Simulation summary

1. amorphous 1:1:2 indium-gallium-zinc oxide, O atom (neighbours Ga at 1.83 Å (which has 4 O), Zn at 2.16 Å (5 O), Zn at 2.18 Å (5 O), In at 2.19 Å (5 O); 3.35 Å from the defect) at an O vacancy (charge +2; the missing O was bonded to 2 In and 2 Zn; nearest metals Zn at 1.7 Å, In at 2.6 Å, Ga at 3.0 Å, Zn at 3.1 Å and Zn at 3.2 Å): r2SCAN (remark: not checked against measurements; a learned potential made the glass; includes a lasting rearrangement of the glass; without the cell's charged background, about 0.2 eV higher per unit of positive charge; with the core hole its sign may differ) O 1s BE shift (initial state only) vs. mean O BE of the defect-free film 0.67 eV, defect-induced initial-state shift in the O 1s binding energy of the same atom 0.79 eV
2. amorphous In-Zn oxide (In:Zn = 1:3), O atom (bonded to 4 Zn; 3.68 Å from the defect) at interstitial H (charge -1; as H on metal; nearest metals Zn at 1.7 Å, Zn at 1.8 Å, In at 2.7 Å, Zn at 2.7 Å and Zn at 2.9 Å): r2SCAN (remark: not checked against measurements; a learned potential made the glass; usually not the lowest form at this charge; without the cell's charged background, about 0.2 eV higher per unit of positive charge; with the core hole its sign may differ) O 1s BE shift (initial state only) vs. mean O BE of the defect-free film -0.18 eV, defect-induced initial-state shift in the O 1s binding energy of the same atom -0.11 eV
3. amorphous 10:1:1 indium-gallium-zinc oxide, O atom (bonded to 3 In; to 3 In and 1 Zn without the defect; 2.61 Å from the defect) at an O vacancy (charge +2; the missing O was bonded to 3 In; nearest metals In at 1.9 Å, In at 2.2 Å, In at 2.6 Å, In at 3.5 Å and In at 3.7 Å): r2SCAN (remark: not checked against measurements; a learned potential made the glass; the structure isn't a minimum in HSE06; includes a lasting rearrangement of the glass; without the cell's charged background, about 0.2 eV higher per unit of positive charge; with the core hole its sign may differ) O 1s BE shift (initial state only) vs. mean O BE of the defect-free film -0.04 eV, defect-induced initial-state shift in the O 1s binding energy of the same atom 0.25 eV
4. gallium zinc oxide (amorphous, 5 Ga per 1 Zn), O atom (bonded to 4 Ga; to 3 Ga without the defect; 3.73 Å from the defect) at an O vacancy holding two H (charge +2; as one H on metal and a hydroxyl; the missing O was bonded to 3 Ga; nearest metals Ga at 1.8 Å, Ga at 1.9 Å, Ga at 2.2 Å, Ga at 3.4 Å and Ga at 3.7 Å): r2SCAN (remark: not checked against measurements; a learned potential made the glass; without the cell's charged background, about 0.2 eV higher per unit of positive charge; with the core hole its sign may differ) O 1s BE shift (initial state only) vs. mean O BE of the defect-free film 0.20 eV, defect-induced initial-state shift in the O 1s binding energy of the same atom -0.02 eV
5. amorphous InGaZnO4 with a low mass density of 5.24 g cm⁻³, O atom (bonded to 1 In and 2 Ga; 3.05 Å from the defect) at an O vacancy holding one H (charge -1; as H on metal; the missing O was bonded to 2 In and 2 Zn; nearest metals In at 1.7 Å, Zn at 1.8 Å, In at 2.1 Å, Zn at 2.3 Å and Ga at 3.4 Å): r2SCAN (remark: not checked against measurements; a learned potential made the glass; it may ionize in a larger cell; metals trap two of the electrons, and in HSE06 such forms are almost never as stable as charge +1; without the cell's charged background, about 0.2 eV higher per unit of positive charge; with the core hole its sign may differ) O 1s BE shift (initial state only) vs. mean O BE of the defect-free film -0.17 eV, defect-induced initial-state shift in the O 1s binding energy of the same atom -0.19 eV
6. Ga2O3 in the amorphous state, O atom (bonded to 3 Ga; 3.14 Å from the defect) at an O vacancy (charge +2; the missing O was bonded to 3 Ga; nearest metals Ga at 1.9 Å, Ga at 2.1 Å, Ga at 2.3 Å, Ga at 3.0 Å and Ga at 3.1 Å): r2SCAN (remark: not checked against measurements; a learned potential made the glass; includes a lasting rearrangement of the glass; without the cell's charged background, about 0.2 eV higher per unit of positive charge; with the core hole its sign may differ) O 1s BE shift (initial state only) vs. mean O BE of the defect-free film 0.71 eV, defect-induced initial-state shift in the O 1s binding energy of the same atom 0.29 eV
7. amorphous In-Ga-Zn oxide (In:Ga:Zn = 4:2:3), O atom (bonded to 2 In, 1 Ga and 1 Zn; 2.83 Å from the defect) at an O vacancy (charge +2; the missing O was bonded to 4 In; nearest metals In at 2.3 Å, In at 2.3 Å, In at 2.6 Å, In at 2.6 Å and In at 3.3 Å): r2SCAN (remark: not checked against measurements; a learned potential made the glass; without the cell's charged background, about 0.2 eV higher per unit of positive charge; with the core hole its sign may differ) O 1s BE shift (initial state only) vs. mean O BE of the defect-free film 0.12 eV, defect-induced initial-state shift in the O 1s binding energy of the same atom 0.26 eV
8. indium gallium oxide (amorphous, 1 In per 2 Ga), O atom (bonded to 2 In and 2 Ga; 3.71 Å from the defect) at an O vacancy holding one H (charge -1; as H on metal; the missing O was bonded to 4 In; nearest metals In at 2.0 Å, In at 2.1 Å, In at 2.2 Å, In at 2.8 Å and Ga at 3.3 Å): r2SCAN (remark: not checked against measurements; a learned potential made the glass; metals trap two of the electrons, and in HSE06 such forms are almost never as stable as charge +1; without the cell's charged background, about 0.2 eV higher per unit of positive charge; with the core hole its sign may differ) O 1s BE shift (initial state only) vs. mean O BE of the defect-free film 0.46 eV, defect-induced initial-state shift in the O 1s binding energy of the same atom -0.19 eV
9. gallium zinc oxide (amorphous, 1 Ga per 2 Zn), O atom (neighbours Ga at 1.81 Å (which has 4 O), Zn at 1.93 Å (4 O), Zn at 1.95 Å (4 O); 3.37 Å from the defect) at an O vacancy holding one H (charge -1; as H on metal; the missing O was bonded to 2 Ga and 1 Zn; nearest metals Zn at 1.6 Å, Ga at 1.8 Å, Zn at 3.0 Å, Ga at 3.2 Å and Zn at 3.3 Å): r2SCAN (remark: not checked against measurements; a learned potential made the glass; metals trap two of the electrons, and in HSE06 such forms are almost never as stable as charge +1; without the cell's charged background, about 0.2 eV higher per unit of positive charge; with the core hole its sign may differ) O 1s BE shift (initial state only) vs. mean O BE of the defect-free film 0.16 eV, defect-induced initial-state shift in the O 1s binding energy of the same atom -0.88 eV
10. amorphous 4:1:1 indium-gallium-zinc oxide, O atom (bonded to 3 In and 1 Zn; 3.20 Å from the defect) at interstitial H (charge +1; as a hydroxyl; nearest metals Ga at 2.5 Å, In at 2.5 Å, In at 2.5 Å, Zn at 2.7 Å and In at 3.3 Å): r2SCAN (remark: not checked against measurements; a learned potential made the glass; without the cell's charged background, about 0.2 eV higher per unit of positive charge; with the core hole its sign may differ) O 1s BE shift (initial state only) vs. mean O BE of the defect-free film 0.24 eV, defect-induced initial-state shift in the O 1s binding energy of the same atom 0.43 eV
11. amorphous In-Ga-Zn oxide (In:Ga:Zn = 2:1:1), O atom (bonded to 1 In, 1 Ga and 2 Zn; 3.24 Å from the defect) at interstitial H (charge -1; as a hydroxyl; nearest metals Zn at 2.5 Å, Zn at 2.6 Å, In at 2.6 Å, In at 2.8 Å and Ga at 2.8 Å): r2SCAN (remark: not checked against measurements; a learned potential made the glass; metals trap two of the electrons, and in HSE06 such forms are almost never as stable as charge +1; includes a lasting rearrangement of the glass; without the cell's charged background, about 0.2 eV higher per unit of positive charge; with the core hole its sign may differ) O 1s BE shift (initial state only) vs. mean O BE of the defect-free film 0.04 eV, defect-induced initial-state shift in the O 1s binding energy of the same atom -0.09 eV
12. indium gallium oxide (amorphous, 1 In per 1 Ga), O atom (bonded to 2 In and 1 Ga; to 3 In and 1 Ga without the defect; 2.64 Å from the defect) at an O vacancy (charge +2; the missing O was bonded to 3 In and 1 Ga; nearest metals In at 2.2 Å, Ga at 2.3 Å, In at 2.5 Å, In at 2.6 Å and Ga at 3.8 Å): r2SCAN (remark: not checked against measurements; a learned potential made the glass; without the cell's charged background, about 0.2 eV higher per unit of positive charge; with the core hole its sign may differ) O 1s BE shift (initial state only) vs. mean O BE of the defect-free film -0.03 eV, defect-induced initial-state shift in the O 1s binding energy of the same atom 0.20 eV